DFT results

Within rev-vdW-DF2, the reaction tmeda* → CH3N(CH2)CH2CH2N(CH3)CH3* + H* on Al-terminated Ni2Al3(10-11) (tmeda: tetramethylethylenediamine) is found to have a C-H distance in the transition state (breaking bond) of 1.52 Å, a magnitude of the transition state's imaginary frequency (rigid slab) of 1392 cm-1, a net Bader charge on the adsorbate in the transition state of -1.00 e and a zero-point correction to the forward barrier of -0.23 eV.

Within rev-vdW-DF2, the reaction chd* → cyclo[CH2CHCHCHCHCH]* + H* on Rh(100) (chd: 1,3-cyclohexadiene) is found to have a C-H distance in the transition state (breaking bond) of 1.44 Å, a magnitude of the transition state's imaginary frequency (rigid slab) of 814 cm-1, a net Bader charge on the adsorbate in the transition state of -0.13 e and a zero-point correction to the forward barrier of -0.12 eV.

Within rev-vdW-DF2, CH3O(a) → HCHO(a) + H(a) on the Al-terminated (100) face of NiAl is found to have a C-H distance in the transition state (breaking bond) of 1.67 Å, a magnitude of the transition state's imaginary frequency (rigid slab) of 1054 cm-1, a net Bader charge on the adsorbate in the transition state of -1.51 e and a zero-point correction to the forward barrier of -0.20 eV.

CH3CH2CH2C* → CH3CH2CHC* + H* on the Mo/Si-terminated (110) surface of tetragonal MoSi2 was studied in rev-vdW-DF2, where its C-H distance in the transition state (breaking bond) equals 1.76 Å, its magnitude of the transition state's imaginary frequency (rigid slab) equals 645 cm-1, its net Bader charge on the adsorbate in the transition state equals -1.68 e and its zero-point correction to the forward barrier equals -0.15 eV.

Within rev-vdW-DF2, the reaction Ir(Me-amd)(CO)2* → Ir(CH3NC(CH3)NCH2)(CO)2* + H* on Ir(111) precovered with 6.2 CN per nm² (1.61 nm² cell, Me-amd: N,N'-dimethylacetamidinate) (remark: the layer rearranges into a higher form than its reference, and a lower one may exist; the search may have missed a lower arrangement of the layer) is found to have a C-H distance in the transition state (breaking bond) of 1.76 Å, a magnitude of the transition state's imaginary frequency (rigid slab) of 225 cm-1, a net Bader charge on the adsorbate in the transition state of 1.76 e and a zero-point correction to the forward barrier of -0.16 eV.

the formation of CCCCC* and H* from CCCHCC* on the Al/Co-terminated CoAl(110) slab with I preadsorbed at an areal density of 3.3 nm⁻² (0.91 nm² cell) was studied in rev-vdW-DF2, where its C-H distance in the transition state (breaking bond) equals 1.49 Å, its magnitude of the transition state's imaginary frequency (rigid slab) equals 1201 cm-1, its net Bader charge on the adsorbate in the transition state equals -2.08 e and its zero-point correction to the forward barrier equals -0.20 eV.

Within rev-vdW-DF2, the reaction Ru(dmbd)(CO)3* → Ru(CH3C(CH2)C(CH2)CH2)(CO)3* + H* on Al-terminated RuAl(100) precovered with 4.3 C2H5 per nm² (1.61 nm² cell, dmbd: 2,3-dimethylbutadiene) is found to have a C-H distance in the transition state (breaking bond) of 1.66 Å, a magnitude of the transition state's imaginary frequency (rigid slab) of 749 cm-1, a net Bader charge on the adsorbate in the transition state of -1.53 e and a zero-point correction to the forward barrier of -0.22 eV.

C2H6* → C2H5* + H* over the clean Al-terminated D023-ZrAl3(110) surface was studied in rev-vdW-DF2, where its C-H distance in the transition state (breaking bond) equals 1.56 Å, its magnitude of the transition state's imaginary frequency (rigid slab) equals 1228 cm-1, its net Bader charge on the adsorbate in the transition state equals -0.88 e and its zero-point correction to the forward barrier equals -0.17 eV.

Within rev-vdW-DF2, the reaction cyclo[CH2CH2CH2CH2CH2CH2]* → cyclo[CH2CH2CH2CH2CH2CH]* + H* on Pt(111) is found to have a C-H distance in the transition state (breaking bond) of 1.60 Å, a magnitude of the transition state's imaginary frequency (rigid slab) of 854 cm-1, a net Bader charge on the adsorbate in the transition state of 0.25 e and a zero-point correction to the forward barrier of -0.10 eV.

Within rev-vdW-DF2, the reaction Rh(CH2CHCH2)(CO)2* → Rh(CH2CHCH)(CO)2* + H* on Si-terminated MnP-type RhSi(011) (axes b < a < c) precovered with 12.6 H per nm² (1.58 nm² cell) (remark: the layer rearranges into a higher form than its reference, and a lower one may exist) is found to have a C-H distance in the transition state (breaking bond) of 1.80 Å, a magnitude of the transition state's imaginary frequency (rigid slab) of 577 cm-1, a net Bader charge on the adsorbate in the transition state of -1.12 e and a zero-point correction to the forward barrier of -0.23 eV.

the decomposition of C2H5* into C2H4* and H* over Si/Ti-terminated TiSi2(131) in the C54 phase (lattice constants ordered a < b < c) was studied in rev-vdW-DF2, where its C-H distance in the transition state (breaking bond) equals 1.75 Å, its magnitude of the transition state's imaginary frequency (rigid slab) equals 451 cm-1, its net Bader charge on the adsorbate in the transition state equals -0.59 e and its zero-point correction to the forward barrier equals -0.15 eV.

the reaction Ru(CH3)Cp(CO)2* → Ru(CH2)Cp(CO)2* + H* on Ru(0001) precovered with 7.5 NH per nm² (1.59 nm² cell) was studied in rev-vdW-DF2 (remark: the layer has a lower arrangement that the search missed), where its C-H distance in the transition state (breaking bond) equals 1.54 Å, its magnitude of the transition state's imaginary frequency (rigid slab) equals 748 cm-1, its net Bader charge on the adsorbate in the transition state equals -1.08 e and its zero-point correction to the forward barrier equals -0.14 eV.

the surface reaction CH3CH2CH2CH* → CH3CH2CH2C* + H* over θ-CuAl2(101) (Al/Cu termination) was studied in rev-vdW-DF2, where its C-H distance in the transition state (breaking bond) equals 1.74 Å, its magnitude of the transition state's imaginary frequency (rigid slab) equals 953 cm-1, its net Bader charge on the adsorbate in the transition state equals -1.53 e and its zero-point correction to the forward barrier equals -0.13 eV.

Within rev-vdW-DF2, the reaction (CH3)3CNH2* → CH3C(CH2)(CH3)NH2* + H* on Mo(110) precovered with 8.0 Cl per nm² (1.12 nm² cell) (remark: the barrier may be too high, as the path starts above the reactants' lowest state) is found to have a C-H distance in the transition state (breaking bond) of 1.61 Å, a magnitude of the transition state's imaginary frequency (rigid slab) of 941 cm-1, a net Bader charge on the adsorbate in the transition state of -0.30 e and a zero-point correction to the forward barrier of -0.14 eV.

the decomposition of adsorbed Ta(CH3)2 to adsorbed Ta(CH2)(CH3) and adsorbed H on the nitrogen-terminated (10-11) face of ε-TaN was studied in rev-vdW-DF2, where its C-H distance in the transition state (breaking bond) equals 1.42 Å, its magnitude of the transition state's imaginary frequency (rigid slab) equals 824 cm-1, its net Bader charge on the adsorbate in the transition state equals 0.41 e and its zero-point correction to the forward barrier equals -0.14 eV.

the reaction Co(acac)3* → Co(CH3C(O)CHC(CH2)O)(acac)2* + H* on Si-terminated CoSi2(111) precovered with 6.1 Co per nm² (1.49 nm² cell, acac: acetylacetonate) was studied in rev-vdW-DF2 (remark: the barrier may be too high, as the path starts above the reactants' lowest state), where its C-H distance in the transition state (breaking bond) equals 2.18 Å, its magnitude of the transition state's imaginary frequency (rigid slab) equals 149 cm-1, its net Bader charge on the adsorbate in the transition state equals -1.25 e and its zero-point correction to the forward barrier equals -0.10 eV.